Formula  Space group  System  Functional  Remark  Result
*CH₃C(CH₂)CH₂ → *CH₃C(CH)CH₂ + *H on the N/Ti-terminated TiN(100) facet  -  -  optB88-vdW//rev-vdW-DF2  not checked against measurements  reaction energy relative to isolated adsorbed species, without coadsorbate interactions 1.69 eV
the reaction CH3CHCHC* → CH3CCHC* + H* on Ni(111)  -  -  harmonic transition-state theory on RPBE//rev-vdW-DF2  -  base-10 logarithm of the forward reaction rate constant in s⁻¹ at 200 °C 7.2; base-10 logarithm of the forward reaction rate constant in s⁻¹ at 300 °C 8.3; base-10 logarithm of the forward reaction rate constant in s⁻¹ at 400 °C 9.1; log₁₀(k_−1/s⁻¹), reverse step, per site with θ = 1 for each reacting adsorbate, T = 300 °C 8.9
Si(111) with a full layer of H, one on each top Si atom  -  etch step (*Si)SiBr3 + Br2(g) → *SiBr + SiBr4(g) (Br2 breaking the last Si-Si back bond), 1.15 nm² cell  transition-state theory on HSE06-D3(BJ)//r2SCAN+rVV10 with a ωB97M-V cluster correction  r2SCAN+rVV10 missed its lab check on barriers; a lower path may exist  lg(r/s⁻¹) per free surface site at 25 °C, starting from the gas at a pressure of 1 Torr -25.0; lg(r/s⁻¹) per free surface site at 250 °C, starting from the gas at a pressure of 1 Torr -13.4; lg(r/s⁻¹) per free surface site at 600 °C, starting from the gas at a pressure of 1 Torr -7.1; log10 k (k in s⁻¹) at 25 °C, starting from the adsorbed state -20.5; log10 k (k in s⁻¹) at 250 °C, starting from the adsorbed state -6.4; log10 k (k in s⁻¹) at 600 °C, starting from the adsorbed state 1.1
gaseous Ru(acac)2(CO)  -  name: bis(acetylacetonato)(carbonyl)ruthenium  binary-encounter-Bethe (BEB) theory on Hartree-Fock orbitals with an ωB97M-V threshold  not checked against measurements; Hartree-Fock's electronic state may differ from DFT's  total ionisation cross section σ_ion for 8 eV electrons 0.150 Å²; total ionisation cross section σ_ion for 10 eV electrons 0.707 Å²; total ionisation cross section σ_ion for 12 eV electrons 1.73 Å²; total ionisation cross section σ_ion for 15 eV electrons 3.99 Å²; total ionisation cross section σ_ion for 20 eV electrons 10.4 Å²; total ionisation cross section σ_ion for 30 eV electrons 21.4 Å²
bare (0001) face of ruthenium  -  reaction C4H9S* → C4H8 + SH* at a full inhibitor layer of butanethiol (bound by BuSH → C4H9S* + ½ H2; 5.7 per nm²), 1.57 nm² cell  rev-vdW-DF2//r2SCAN+rVV10  r2SCAN+rVV10 missed its lab check on layers' densities and losses; the product isn't quite the equation's  reaction energy before product desorption 0.69 eV; overall reaction energy to the desorbed, non-interacting products 1.07 eV
cubic AsB  #216  Fe interstitial  r2SCAN with HSE06 band edges  a lower state may be missing; less sure for a partly filled d or f shell  (0/+) thermodynamic transition level above the valence band edge 0.44 eV; donor ionization energy (0/+) 1.39 eV
Si dangling bond back-bonded to three Si atoms near the Si₂N₂O/Si(001) interface  -  1.0 Å into the Si from interface 2, total charge -1, reaction: Si-H + H in a bond of the channel → bare Si + H2  DFT-r2SCAN  one path at one site in one model; the bonds that change differ from those named; the same calculation in HSE06 missed its lab check  energy barrier from the initial state to the transition state 1.95 eV
gas-phase reaction ZrF₄(C₂H₄)⁻ → ZrF₃(C₂H₄)⁻ + F  -  -  ωB97M-V//ωB97X-D3(BJ)  not checked against measurements  D(0 K) 5.28 eV
single GeS sheet adopting the SnS crystal structure  -  at -2% strain along the zigzag axis with the other axis held, in a form with the polar displacement turned along the zigzag axis, on the polar form's lattice  DFT (LDA)  not checked against measurements  total energy with respect to the polar structure 81.93 meV per 4-atom cell
amorphous InGaZnO4  -  O atom (bonded to 2 In and 2 Zn at 1.99 to 2.22 Å), defect-free, quenched sample 4  r2SCAN with semicore states  such values missed their lab check; a learned potential made the glass  NQCC C_Q for ¹⁷O 1.86 MHz
an interstitial O2 molecule in amorphous In-Ga oxide (In:Ga = 1:5)  -  at a site beside a void where it rests at charge 0 as a triplet O2 molecule, with O bonded to no metal, and O bonded to Ga at 2.34 Å  HISS  a learned potential made the glass; not checked against measurements, and a related check on crystals missed; one site in one model  defect correlation energy U_eff 0.88 eV
H-terminated Si(001)-(2×1) apart from the reaction site, with one subsurface As atom directly below the reaction site  -  reaction Cl* + H* → HCl(g) (recombinative desorption) at the two atoms of one dimer (Si-Cl and Si-H), 2.36 nm² cell  transition-state theory on RPBE//r2SCAN+rVV10  r2SCAN+rVV10 missed its lab check on barriers  lg(k/s⁻¹) at 400 °C -0.2; lg(k/s⁻¹) at 600 °C 3.0; lg(k/s⁻¹) at 800 °C 5.0; lg(k/s⁻¹) at 1000 °C 6.4
reaction B2* → 2 B* on Al-terminated θ-CuAl2(001)  -  -  r2SCAN+rVV10//rev-vdW-DF2  the same calculation in rev-vdW-DF2 missed its lab check; the saddle has no imaginary mode on a rigid slab; the surface itself rearranges; the barrier may be too low, as DFT didn't follow the whole path  intrinsic activation energy of the surface step, from the adsorbed reactant 1.05 eV
lone Mo adatom on an Pt-doped Mo(110) surface (1/4 of top-layer sites substituted)  -  -  r2SCAN+rVV10  the added element's arrangement is assumed  energy change when the adatom swaps with a surface atom -1.125 eV
β-N₄Si₃  -  Fe incorporated on the Si sublattice, charge 0, spin 2, about Cs symmetry, nucleus: Si with 4 N at 1.71 to 1.74 Å, 3.08 Å from the atom with the most spin, mean of 6 alike  r2SCAN on HSE06 geometries  the ground state is unsure  ∫(ρ↑ − ρ↓) dV over the atom's Voronoi cell 0.015 electrons
gas-phase dissociative electron attachment e⁻ + MoMeF3 → MoF3 + CH3⁻  -  -  B2GP-PLYP-D3(BJ)//ωB97X-D3(BJ)  not checked against measurements  0 K thermochemical threshold energy 2.31 eV
antipolar orthorhombic (Pbca) HfO2 with Ba on 3.12% of the cation sites and compensating vacancies on 1.56% of the O sites  -  clamped to the polar phase's (111) plane at +1% biaxial strain, in its own lowest orientation, one quasi-random Hf31BaO63 cell  DFT (LDA)  not checked against measurements  ΔE vs. polar Pca21 film -11.7 meV per formula unit
praseodymium-doped HfO₂ in the polar Pca2_1 phase, Pr on 12.5% of cation sites with compensating V_O on 3.12% of O sites  -  stress-free, one quasi-random Hf28Pr4O62 cell, single domain, axis 1 the long one and 3 along the polarization as counted from fluorite  DFT-r2SCAN  not checked against measurements; the polar phase is strongly distorted  piezoelectric modulus d33 -0.7 pm/V; piezoelectric modulus d31 -1.5 pm/V; piezoelectric modulus d32 -1.1 pm/V; piezoelectric modulus d15 1.5 pm/V; piezoelectric modulus d24 8.8 pm/V; effective d33,f of a film clamped by its substrate, along c -1.45 pm/V
wurtzite Al0.67Sc0.33N with Hf on 6.25% of the cation sites and compensating vacancies on 2.08% of the cation sites  -  stress-free, one quasi-random Al28Sc16Hf3N48 cell  r2SCAN+rVV10  -  average Born effective charge of N perpendicular to the c axis -2.79 e; Z*_33(N), mean, with axis 3 along c -3.00 e
Ca/Zr co-substituted wurtzite Al₀.₇₅Sc₀.₂₅N with cation-site fractions of 8.33% Ca and 8.33% Zr  -  stress-free, one quasi-random Al28Sc12Zr4Ca4N48 cell  r2SCAN+rVV10  -  V per cation 24.22 Å3; ratio of lattice constants c/a 1.506; u_avg (wurtzite internal parameter) 0.4003
H-covered Ge(001) 2×1 with one Sn atom bonded to the first atom as its dimer partner  -  reaction H* + H* → H2(g) (recombinative desorption) at neighbouring atoms of two dimers in one row (Ge-H and Ge-H), 2.56 nm² cell  rev-vdW-DF2//r2SCAN+rVV10  not checked against measurements  ΔE to the non-interacting products (reaction energy) 1.12 eV; reaction energy to the adsorbed products, before desorption 1.06 eV; E_des of the gaseous product 0.06 eV
gas-phase negative ion formation via e⁻ + IrOBr₃ → IrOBr₂ + Br⁻  -  -  PBE0-D3(BJ)//ωB97X-D3(BJ)  not checked against measurements  0 K thermochemical threshold energy -1.47 eV
W_Ir at the Σ5 (310)[001] STGB of CsCl-type IrAl  -  substituting for Ir 2.1 Å from the boundary plane, one solute atom per 0.85 nm²  DFT-r2SCAN  not checked against measurements  energy of the segregated solute minus that of the solute on a substitutional site in bulk IrAl 0.74 eV
cleavage of the FeF(CO)₃–F bond in gas-phase FeF₂(CO)₃  -  -  B2GP-PLYP-D3(BJ)//ωB97X-D3(BJ)  not checked against measurements; a ground state's spin is unsure; spin-contaminated  bond dissociation energy (BDE) at 0 K 3.94 eV